Ge1 S2 Sc3 in #164, (11-20) slab, film thickness 5.6 Å; r²SCAN; work function: 3.73 eV
Al1 Si1 Ta1 in #153, (0001) slab, film thickness 9.0 Å; HSE06 (remark: doubtful); work function: 3.95 eV
Co1 Cu8 in #139, (001) slab, film thickness 7.1 Å; HSE12s; work function: 4.28 eV
Ga2 Ti5 Zn1 in #139, (100) slab, film thickness 6.0 Å; LDA; work function: 3.69 eV
UBiTe in P4/nmm, (101) surface, 7.8 Å film; PBEsol; work function: 4.27 eV
Ir8 Rh1, thin (100)-oriented layer, ≈8-Å-thick layer, film plane {110} in the underlying cubic frame; HSE06; work function: 4.72 eV
Al1 Pd2 in #62, (001) slab, film thickness 11.7 Å; mTASK; work function: 3.95 eV
Br6 Ir1 K2 in #12, (001) slab, film thickness 17.8 Å; r²SCAN+rVV10; work function: 5.95 eV
C3 V4 in #166, (11-20) slab, film thickness 4.3 Å; HSE06; work function: 3.91 eV
Nb4CrN5 in I4/m, (001) surface, 8.6 Å film; PBEsol; work function: 3.30 eV
Fe3 Ga1 Ta2 in #194, (10-10) slab, film thickness 8.3 Å; r²SCAN; work function: 4.37 eV
GdPtSi in I41md, (110) surface, 7.2 Å film; HISS; work function: 3.88 eV
B2 Ta2 W1, thin (100)-oriented layer, about 12 Å thick, orientation given in the ordered crystal's axes, with niobium in place of the outermost tantalum; PBEsol; work function: 4.14 eV
Co2PtNiAl2 in P4mm, (110) surface, 3.9 Å film; PBEsol; work function: 4.81 eV
Heusler YCu2In in Fm-3m, (110) surface, 6.9 Å film; HISS; work function: 3.70 eV
Nb5 Ru3 in #123, (110) slab, film thickness 4.5 Å; WC; work function: 3.97 eV
Cu2 Ni1 Ti1, thin (001)-oriented layer, film thickness ca. 10 Å, Miller indices {001} in the underlying tetragonal lattice, Al substitution at the outermost Cu positions; optB86b-vdW; work function: 3.42 eV
AuAgIn in I4mm, (110) surface, 4.5 Å film; PBEsol; work function: 4.29 eV
Ru1 Zn3, thin (100)-oriented layer, t ≈ 7 Å, outermost Zn atoms replaced with Cd; r²SCAN (remark: doubtful); work function: 4.37 eV
Al1 Mo1 Ru1 in #107, (110) slab, film thickness 6.2 Å; r²SCAN+SOC; work function: 4.51 eV
C1 La3 Sb1 in #194, (10-10) slab, film thickness 6.0 Å; r²SCAN+SOC; work function: 2.87 eV
Ni7 Pd1 in #166, (11-20) slab, film thickness 5.0 Å; r²SCAN; work function: 4.45 eV
Sc1 Se4 Te1 in #12, 2D sheet, 3L; LDA (remark: doubtful: the cells may differ in a second way, such as a distortion that only some of them made, so their differences needn't come from the stated change); work function: 6.02 eV
O7 Ti2 V2 in #12, (010) slab, film thickness 8.6 Å; PBEsol; work function: 4.71 eV
ZrIrAs in Imm2, (100) surface, 8.3 Å film; vdW-DF-cx; work function: 4.20 eV
LaNiGe in P63/mmc, (11-20) surface, 4.1 Å film; PBEsol; work function: 3.80 eV
half-Heusler ZrPdGe in #216, (110) slab, film thickness 8.6 Å; LDA; work function: 4.13 eV
Co5 Ni1 Rh2 in #160, (11-20) slab, film thickness 3.8 Å; r²SCAN; work function: 4.38 eV
Co3 Ni3 Pd1 in #107, (100) slab, film thickness 5.0 Å; PBEsol; work function: 4.89 eV
Mo1 Ta1 V1 in #129, (100) slab, film thickness 7.8 Å; HSE06; work function: 3.80 eV
Zn4Al, (10-11) film, about 10 Å thick ({733} on the underlying cubic axes), with Li for the outermost Zn; HSE06; work function: 3.43 eV
BaMgAg, (001) film, about 9 Å thick (on the ordered crystal's own axes); HSE06; work function: 2.18 eV